First-principles data

a-InGaZnO4 obtained at a quenching rate of 3 K ps⁻¹, O atom (bonded to 1 Ga and 3 Zn; to 1 In, 1 Ga and 2 Zn without the defect; 2.59 Å from the defect) at interstitial H (charge -1; as H on metal; nearest metals In at 1.8 Å, Zn at 1.9 Å, Zn at 2.1 Å, Zn at 2.3 Å and In at 3.2 Å)
functional: r2SCAN
remark: not checked against measurements; a learned potential made the glass; usually not the lowest form at this charge; includes a lasting rearrangement of the glass; without the cell's charged background, about 0.2 eV higher per unit of positive charge; with the core hole its sign may differ
initial-state O 1s core-level shift (CLS) from the mean O binding energy in the defect-free film: 0.11 eV
O 1s BE shift (initial state only, same atom, defective minus pristine): -0.13 eV